DFT results

crystal	symmetry	case	method	remark	formation energy [eV]
AuIn<sub>4</sub>Pd<sub>15</sub>	No. 123	neutral gold-on-palladium antisite (Au<sub>Pd</sub>) (site 1 of 6), 40 atoms per supercell, pure elements as reference	r2SCAN+SOC	doubtful: it includes the strain energy of another functional's geometry	-0.17
CuPY	No. 194	neutral copper-on-phosphorus antisite (Cu<sub>P</sub>), 24 atoms per supercell, pure elements as reference	MACE-MPA-0 (machine-learned potential)	-	2.61
CdCsLiO<sub>2</sub>	No. 12	neutral interstitial hydrogen (H<sub>i</sub>), 30 atoms per supercell, pure elements as reference	vdW-DF-cx	doubtful: it includes the strain energy of another functional's geometry	0.86
HfLaNO<sub>2</sub>	No. 24	neutral missing nitrogen atom (v<sub>N</sub>), 30 atoms per supercell, pure elements as reference	optPBE-vdW	doubtful: it includes the strain energy of another functional's geometry	4.48
AgAu<sub>6</sub>Sr<sub>2</sub>Zn	No. 12	neutral missing gold atom (v<sub>Au</sub>) (site 2 of 2), 30 atoms per supercell, pure elements as reference	BLYP	doubtful: it includes the strain energy of another functional's geometry	0.44
ZrTi2TaGe2	P4mm	neutral Ta vacancy, 24-atom cell, from the pure elements	WC	doubtful: it includes the strain energy of another functional's geometry	2.86
TaSn2Se6	-	neutral Se vacancy (next to 1 Sn and 2 Ta) in a sheet, 27-atom cell, from the pure elements	GGA-PBEsol	-	1.32
Cd<sub>4</sub>HgSSe<sub>4</sub>	No. 44	neutral missing selenium atom (v<sub>Se</sub>) (site 3 of 4), 30 atoms per supercell, pure elements as reference	LDA	doubtful: it includes the strain energy of another functional's geometry	3.25
C<sub>4</sub>CsKN<sub>4</sub>Ni	No. 15	neutral missing nitrogen atom (v<sub>N</sub>) (site 1 of 2), 44 atoms per supercell, pure elements as reference	LDA	doubtful: it includes the strain energy of another functional's geometry	3.79
Cs2Cd2AsBi	P4mm	neutral Cs interstitial, 24-atom cell, from the pure elements	PET-OMat-S (machine-learned potential)	-	1.51
ordered In<sub>0.5</sub>Ga<sub>0.5</sub>As	No. 25	neutral missing gallium atom (v<sub>Ga</sub>) (site 1 of 2), 24 atoms per supercell, pure elements as reference	PET-OMat-S (machine-learned potential)	-	2.99
Ca<sub>2</sub>IrSi	No. 160	neutral missing silicon atom (v<sub>Si</sub>), 28 atoms per supercell, pure elements as reference	BEEF-vdW	-	1.92
CaMgSb2	Pmmn	neutral Sb-on-Mg antisite, 32-atom cell, from the pure elements	vdW-DF3-opt2	doubtful: it includes the strain energy of another functional's geometry	2.05
Ag<sub>2</sub>K<sub>2</sub>S<sub>4</sub>Ti	No. 21	neutral silver-on-titanium antisite (Ag<sub>Ti</sub>), 36 atoms per supercell, pure elements as reference	SevenNet-0 (machine-learned potential)	-	5.78
GaPtRh<sub>2</sub>Sc<sub>4</sub>	No. 166	neutral missing gallium atom (v<sub>Ga</sub>), 32 atoms per supercell, pure elements as reference	PET-OMat-S (machine-learned potential)	-	1.29
β-LiSn	-	neutral missing tin atom (v<sub>Sn</sub>) (site 1 of 2), supercell size: 24 atoms, chemical potential limit: Li-rich	GGA-PBEsol	-	0.34
ordered PbSe<sub>0.75</sub>Te<sub>0.25</sub>	No. 139	neutral interstitial hydrogen (H<sub>i</sub>), 40 atoms per supercell, pure elements as reference	HSE	doubtful: it includes the strain energy of another functional's geometry	1.06
CrPt<sub>3</sub>Si<sub>4</sub>Y<sub>2</sub>	No. 115	neutral yttrium-on-platinum antisite (Y<sub>Pt</sub>) (4-fold site), 30 atoms per supercell, pure elements as reference	r2SCAN+rVV10	doubtful: it includes the strain energy of another functional's geometry	3.36
MgPd4In3	I4/mmm	neutral Pd-on-In antisite (8-fold site), 32-atom cell, from the pure elements	GGA-PBEsol	-	0.76
Pb<sub>6</sub>Se<sub>4</sub>SnTe<sub>3</sub>	No. 8	neutral missing lead atom (v<sub>Pb</sub>) (site 1 of 6), 42 atoms per supercell, pure elements as reference	MACE-MPA-0 (machine-learned potential)	-	1.25
CuMg<sub>2</sub>Y<sub>2</sub>	No. 15	neutral copper-on-yttrium antisite (Cu<sub>Y</sub>), 30 atoms per supercell, pure elements as reference	GGA-PBEsol	-	1.04
Mo<sub>2</sub>Te<sub>8</sub>VW	No. 1	neutral tellurium-on-molybdenum antisite (Te<sub>Mo</sub>) (site 1 of 2), 24 atoms per supercell, pure elements as reference	GGA-PBEsol	doubtful: it includes the strain energy of another functional's geometry	3.17
As<sub>3</sub>Ga<sub>5</sub>N<sub>2</sub>	No. 5	neutral native gallium interstitial (Ga<sub>i</sub>), 30 atoms per supercell, pure elements as reference	r²SCAN	-	3.45
A-type promethia	-	neutral native promethium interstitial (Pm<sub>i</sub>), supercell size: 30 atoms, chemical potential limit: O-rich	r²SCAN	-	14.85